[r2SCAN meta-GGA] Li3AuGa2 (space group I4_1/amd, no. 141): Au 5d contribution to N(E_F) in states per eV per Au atom = 0.092, Ga 4s contribution to N(E_F) in states per eV per Ga atom = 0.045, Ga 4p contribution to N(E_F) in states per eV per Ga atom = 0.52
[r2SCAN meta-GGA] HfZr2Ni3PdAs4 (space group Pm, no. 6): plasma frequency = 1.00 eV, root-mean-square Fermi velocity = 2.09 ×10⁵ m/s, figure of merit ρ_0λ = 112 ×10⁻¹⁶ Ω m², minimum plasma frequency = 0.74 eV, largest principal value of ω_p = 1.13 eV, electrical resistivity times electron mean free path (ρ·λ) for transport along the best axis = 80.1 ×10⁻¹⁶ Ω m²